Crystal  Symmetry  Theory  net magnetic moment per magnetic atom with unconstrained spin directions [μB]
Fe17O18  P-1  r²SCAN+U  0.00
CaMnGeO4  Pnma  r²SCAN+U  0.00
FeIrO4  #109  r²SCAN+U  0.00
wolframite-type MnMoO4  -  r²SCAN+U  0.00
B-site ordered inverse spinel NiFe2O4  #91  r²SCAN+U  0.67
orthorhombic perovskite LaCrO3  -  r2SCAN meta-GGA  0.00